| crystal | space group | system | method | remark | E_form [eV] |
|---|---|---|---|---|---|
| monoclinic TiMo₂Al₈ | Cm | neutral molybdenum-site vacancy (VMo) (next to 11 Al and 1 Ti), supercell size: 33 atoms, reference: pure elements | PET-OMAD-S (machine-learned potential) | - | 2.00 |
| orthorhombic Mg₂Ag₅Cu | Pbam | neutral magnesium interstitial (Mgᵢ), supercell size: 32 atoms, reference: pure elements | DFT (r2SCAN) | doubtful: a label or description may not fit the structure that was computed | 1.66 |
| triclinic YZrSe₃ | P1̄ | neutral yttrium-site vacancy (VY), supercell size: 30 atoms, reference: pure elements | vdW-DF-C09 | doubtful: it includes the strain energy of another functional's geometry | 3.57 |
| monoclinic MgV₄O₈ | Pm | neutral oxygen-site vacancy (v(O)) (site 5 of 8), supercell size: 26 atoms, reference: pure elements | r2SCAN+D3(BJ)-ATM | doubtful: it includes the strain energy of another functional's geometry | 5.60 |
| monoclinic Na₂ZnO₂ | P2₁/c | neutral sodium-site vacancy (VNa) (site 2 of 2), supercell size: 40 atoms, reference: pure elements | DFT (LDA) | doubtful: it includes the strain energy of another functional's geometry | 3.44 |
| monoclinic IrAg₂Zn₅ | C2/m | neutral nitrogen interstitial (Nᵢ), supercell size: 32 atoms, reference: pure elements | MACE-MPA-0 (machine-learned potential) | - | 1.65 |
| tetragonal LaIrGe₂Si | I4mm | neutral iridium on the lanthanum site (IrLa), supercell size: 25 atoms, reference: pure elements | PET-OMat-S (machine-learned potential) | - | 5.18 |
| monoclinic In₂B₂As₃Sb | Cm | neutral indium on the antimony site (InSb), supercell size: 48 atoms, reference: pure elements | DFT-PBEsol | - | -0.73 |
| cubic YIrZn₄ | F4̄3m | neutral yttrium on the zinc site (YZn), supercell size: 24 atoms, reference: pure elements | r2SCAN+rVV10 | - | 3.60 |
| cubic HfMnIr₂ | Fm3̄m | neutral manganese on the iridium site (MnIr), supercell size: 32 atoms, reference: pure elements | MACE-MPA-0 (machine-learned potential) | - | 1.18 |
| monoclinic Mg₃Cd₂Zn₂O₇ | Cm | neutral magnesium-site vacancy (VMg) (site 1 of 3), supercell size: 42 atoms, reference: pure elements | hybrid DFT (HSE06) | doubtful: it includes the strain energy of another functional's geometry | 9.51 |
| orthorhombic WMo₂VSe₈ | Pmm2 | neutral molybdenum interstitial (Moᵢ), supercell size: 24 atoms, reference: pure elements | rVV10 | doubtful: the cells may differ in a second way, such as a distortion that only some of them made, so their differences needn't come from the stated change | 1.81 |